Calculated properties

r²SCAN gives monoclinic Mo15N16 [No. 8] a mean Bader charge (Mo) of 1.54 e and a mean Bader charge (N) of -1.44 e. r²SCAN gives CeCo4B4-type HoRh4B4 a reflectance (450 nm) of 53 %, a reflectance (550 nm) of 51 %, a reflectance (633 nm) of 54 % and a reflectance (650 nm) of 55 %.